Simulation summary

Calculations on thermal ABC-type ALD of Ti<sub>5</sub>Si<sub>3</sub> (A = Ti(CH<sub>3</sub>)Cl<sub>3</sub>, B = Si<sub>2</sub>Cl<sub>6</sub>, C = H<sub>2</sub>) on Si/Ti-terminated Ti<sub>5</sub>Si<sub>3</sub>(0001) (doses: 10 Pa for 2 s then 100 Pa for 10 s then 100 Pa for 10 s, with 5 s purges) with a mean-field microkinetic model on rev-vdW-DF2 (worse than guessing on published processes) (remark: this model missed its lab check; growth from the precursor alone may be false; the model has no sink for the precursor's carbon, so any that stays limits growth; some by-products' volatility is assumed; saturation is unsure, as dense layers rebuild the surface; no growth of Ti5Si3, with solid C favoured; that may be false, as this functional puts deposition too far uphill) yield a net Si growth per cycle (200 °C) of 0.00 atoms/nm² and a net Ti growth per cycle (200 °C) of 0.00 atoms/nm².
With a mean-field microkinetic model on optB88-vdW//rev-vdW-DF2 (worse than guessing on published processes), we obtain for plasma-free, thermal ALD of MnP-type RhSi on its own Si-terminated (011) face (indexed with b < a < c), dosing [RhCl(CO)<sub>2</sub>]2 before Si<sub>2</sub>H<sub>6</sub> (doses: 10 Pa for 2 s then 100 Pa for 10 s, with 5 s purges) (remark: this model missed its lab check; growth from the precursor alone may be false; the model has no sink for the precursor's carbon, so any that stays limits growth; some by-products' volatility is assumed; saturation is unsure, as dense layers rebuild the surface; no growth of RhSi; that may be false, as this functional puts deposition too far uphill) a net Si growth per cycle (100 °C) of 0.030 atoms/nm².
With a mean-field microkinetic model on RPBE//rev-vdW-DF2 (worse than guessing on published processes), we obtain for thermal TiSi ALD on Si-terminated TiSi(210) (b < c < a) using a TiI4/SiH3Cl pulse sequence (doses: 10 Pa for 2 s then 100 Pa for 10 s, with 5 s purges) (remark: this model missed its lab check; some by-products' volatility is assumed; no growth of TiSi; that may be false, as this functional puts deposition too far uphill) a net Si growth per cycle (100 °C) of 0.00 atoms/nm², a net Ti growth per cycle (100 °C) of 0.00 atoms/nm², a net Si growth per cycle (200 °C) of 0.00 atoms/nm², a net Ti growth per cycle (200 °C) of 0.00 atoms/nm², a net Si growth per cycle (300 °C) of 0.00 atoms/nm² and a net Ti growth per cycle (300 °C) of 0.00 atoms/nm².
Calculations on thermal ALD of TiSi2 on Si/Ti-terminated C54-TiSi2(131) (axes a < b < c) from Ti(CH3CH(CH3)O)4, then SiH3CH3 (doses: 10 Pa for 2 s then 100 Pa for 10 s, with 5 s purges) with a mean-field microkinetic model on RPBE//rev-vdW-DF2 (worse than guessing on published processes) (remark: this model missed its lab check; growth from the precursor alone may be false; the model has no sink for the precursor's carbon, so any that stays limits growth; saturation is unsure, as dense layers rebuild the surface; no growth of TiSi2, with solid SiC favoured; that may be false, as this functional puts deposition too far uphill; not yet steady) yield a net Si growth per cycle (200 °C) of 0.00 atoms/nm² and a net Ti growth per cycle (200 °C) of 0.00 atoms/nm².